First-principles data

According to r2SCAN+rVV10, C11H15ClN2O3S (space group P-1, no. 2) has an E_f of -0.29 eV atom⁻¹.